hydroxylated (-111) surface of monoclinic HfO2 with 2.3 terminal and 2.3 bridging OH groups per nm², Hf atom (bonded to 4 Cl, and to 2 O of the surface) of intact adsorbed HfCl4, at a coverage of 0.76/nm²
functional: HSE06 ΔSCF on r2SCAN+rVV10 geometries
remark: its lab check passed, but had no case like this; partly dissociated, with a bond stretched by over 18%; at best metastable, as a reacted form is lower; a bond of the surface opens; less sure for a transition metal in a compound
Hf 4f7/2 CLS relative to the substrate component: 0.72 eV